* RbPaO3 in Pm-3m: DFT-r2SCAN DOS effective mass m$_{d}$* of the conduction band 8.4 m_0, conduction-band effective DOS at room temperature 6.2e+20 cm⁻³, gap to the next-higher conduction band 0.16 eV, effective hole mass 0.78 m_0, DOS effective mass m*$_{DOS}$ (holes) 2.2 m_0, hole effective density of states (Nv) at room temperature 8e+19 cm⁻³